Calculated properties

Within PBEsol, a niobium dopant on a tantalum site (Nb_Ta) in TiTaMo₂ in P4/mmm (substitution level 1/8) is found to have a density of states within about 0.4 eV of the Fermi level of 1.157 states/eV per atom.

An arsenic dopant on an antimony site (As_Sb) in Sc₄SbTe₃ in Cmmm (substitution level 1/4) was studied in BEEF-vdW (remark: doubtful: it includes the strain energy of another functional's geometry), where its substitution energy equals -1.13 eV.

A neutral S vacancy (site 4 of 8) in Mg2CdZnS4 in P3m1 (48-atom cell, from the pure elements) was studied in HSE06 (remark: doubtful: it includes the strain energy of another functional's geometry), where its defect formation energy equals 3.52 eV.

Ga substituting for Au (7-fold site) in Au4Sn2Sb in P21/m (1 in 16) was studied in PBEsol, where its density of states within about 0.4 eV of the Fermi level equals 0.436 states/eV per atom.

A neutral Pd interstitial in Ba6PdAu2Ag in R3 (30-atom cell, from the pure elements) was studied in r2SCAN+SOC (remark: doubtful: it includes the strain energy of another functional's geometry), where its defect formation energy equals -0.81 eV.

Within PBEsol, a neutral vacant niobium site (Va_Nb) in Nb₂RuSi₂ in C2/m (30-atom supercell, elemental reference states) is found to have a defect formation energy of 3.22 eV.

Within LDA, a copper dopant on a cadmium site (Cu_Cd) (site 2 of 6) in Cd₈S₇Se in Pmm2 (substitution level 1/16) (remark: doubtful: the moment doesn't fit the electron count, so bands are partly filled on this k-mesh) is found to have a net spin moment of the cell of 0.799 μB and a largest spin moment on one atom of 0.256 μB.

Within PBEsol, a (100) surface slab of Ba₆CaMg (~10 Å thick ({110} of the parent tetragonal lattice), outermost Ca replaced by Y) is found to have a work function of 2.47 eV.